{"formula": "α-cristobalite SiO2(101) with 4.9 Si-H per nm²", "case": "surface O atom (bonded to Si, and to O of the adsorbate; 1.3 Å below the adsorbate-free surface's top heavy atom) beside adsorbed atomic O, coverage 0.61 per nm²", "xc": "r2SCAN+rVV10", "remark": "at best metastable, as a reacted form is lower; a bond of the surface opens", "O–Si bond length [Å]": 1.66, "O–O bond distance to the adsorbed species [Å]": 1.49}